At the DFT-PBEsol level, the (10$\bar{1}$0) surface plane of Cs$_2$SnCl$_6$ (cesium tin chloride) (space group P$\bar{3}$m1, no. 164) (d$_{slab}$ = 6.2 Å) shows an IP of 6.25 eV.

According to DFT (r2SCAN), the (100) surface of InGa4P4Sb (space group Imm2) (7.9 Å film) has an IP of 5.33 eV.

According to hybrid DFT (HSE06), the (100) surface plane of TlNi$_3$O$_6$ (thallium nickel oxide) (space group C2/m, no. 12) (d$_{slab}$ = 9.4 Å) has an IP of 7.45 eV.

According to hybrid DFT (HSE06), an I-for-Cl substitution in a sheet of TlOCl (1/8 substitution) (remark: doubtful) has an IP of 8.00 eV.

At the DFT (LDA) level, a sheet of VTeI (space group P21/m) (1 layer) shows an IP of 4.92 eV.

According to r2SCAN+rVV10, the (100) surface of Na2CrO4 (space group I-42m) (13.8 Å film) has an IP of 6.86 eV.

According to DFT-PBEsol, the (010) surface plane of ZnVO$_3$ (zinc vanadium oxide) (space group Cmcm, no. 63) (d$_{slab}$ = 5.1 Å) has an IP of 4.91 eV.

According to PBEsol+D3, the (11$\bar{2}$0) surface plane of ordered In$_{0.5}$GaAl$_{0.5}$O$_3$ (space group R$\bar{3}$, no. 148) (d$_{slab}$ = 10.3 Å) has an IP of 7.35 eV.

According to DFT-PBEsol, the (11-20) surface of TlMnAsI6 (space group P312) (11.0 Å film) has an IP of 5.38 eV.

According to DFT (r2SCAN), the (001) surface plane of scheelite-type KTcO$_4$ (d$_{slab}$ = 6.3 Å) has an IP of 7.87 eV.

According to DFT (LDA), the (11$\bar{2}$0) surface plane of Pb$_3$SnS$_3$Se (space group R3m, no. 160) (d$_{slab}$ = 4.2 Å) has an IP of 4.89 eV.

According to optB88-vdW, the (11$\bar{2}$0) surface plane of Na$_4$HgP$_2$ (sodium mercury phosphide) (space group R$\bar{3}$m, no. 166) (d$_{slab}$ = 12.4 Å) has an IP of 3.77 eV.

At the DFT-PBEsol level, the (11-20) surface of InAl3As2Sb2 (space group P3m1) (8.5 Å film) shows an IP of 5.01 eV.

According to hybrid DFT (HSE06), a S-for-Cl substitution in a sheet of MnSn$_2$O$_2$Cl$_2$ (1/10 substitution) (remark: not the ground state) has an IP of 5.67 eV.

According to DFT-PBEsol, the (001) surface plane of Sn$_2$Se$_3$ (tin selenide) (space group Pnma, no. 62) (d$_{slab}$ = 21.4 Å) has an IP of 4.96 eV.

According to DFT (r2SCAN), the (010) surface plane of KTlO (potassium thallium oxide) (space group C2/m, no. 12) (d$_{slab}$ = 3.6 Å) has an IP of 4.29 eV.

At the GAM level, a free-standing 2D crystal of GaTe (gallium telluride) (space group R$\bar{3}$m, no. 166) (N = 2 layers) shows an IP of 4.80 eV. In the lab, GaTe (C2/m) shows an ionisation energy of 4.95 eV.

According to DFT-PBEsol, the (001) surface of RbReO4 (space group I41/a) (13.0 Å film) has an IP of 7.54 eV.

At the DFT-PBEsol level, the (100) surface of NaBGeO4 (space group I-4) (4.8 Å film) shows an IP of 5.76 eV.

At the hybrid DFT (HSE06) level, the (010) surface plane of Li$_3$Tl$_2$Br$_5$ (lithium thallium bromide) (space group C2/m, no. 12) (d$_{slab}$ = 4.2 Å) shows an IP of 7.17 eV.

At the hybrid DFT (HSE06) level, the (010) surface plane of CsRbTlSb (cesium rubidium thallium antimonide) (space group Imm2, no. 44) (d$_{slab}$ = 6.2 Å) shows an IP of 1.57 eV.

According to hybrid DFT (HSE06), the (100) surface of Pb3CdS4 (space group Imm2) (8.1 Å film) has an IP of 5.29 eV.

At the r2SCAN+D3(BJ) level, the (001) surface plane of ordered Sr$_{0.8}$Ca$_{0.2}$O (space group I4/m, no. 87) (d$_{slab}$ = 7.6 Å) shows an IP of 3.79 eV.

According to HSE06@PBE, the (11$\bar{2}$0) surface plane of ordered Cd$_{0.5}$Hg$_{0.5}$S (space group R3m, no. 160) (d$_{slab}$ = 8.3 Å) has an IP of 6.41 eV.

At the MS-PBEl level, the (110) surface plane of chalcopyrite In$_{0.5}$Ga$_{0.5}$Sb (d$_{slab}$ = 6.7 Å) shows an IP of 4.61 eV.

According to HISS+SOC, a sheet of PoSbBr (space group P3m1) (1 layer) (remark: doubtful) has an IP of 6.68 eV.

At the SCAN+rVV10 level, the (010) surface of HgZn2SSe2 (space group Cm) (4.0 Å film) shows an IP of 5.98 eV.

According to hybrid DFT (HSE06), the (010) surface of La2S3 (space group C2/m) (6.3 Å film) has an IP of 5.42 eV.

According to TM, the (100) surface plane of Pb$_3$Sn$_2$SeTe$_4$ (space group Imm2, no. 44) (d$_{slab}$ = 8.9 Å) has an IP of 4.43 eV.

According to r2SCAN+rVV10, a sheet of As2OS2 (space group P1) (1 layer) has an IP of 5.81 eV.

According to DFT-PBEsol, the (11-20) surface of HgZnSSe (space group R3m) (8.1 Å film) has an IP of 5.67 eV.

According to HSE12s, the (101) surface plane of Cs$_2$VCl$_4$Br$_2$ (space group I4/mmm, no. 139) (d$_{slab}$ = 11.9 Å) has an IP of 7.12 eV.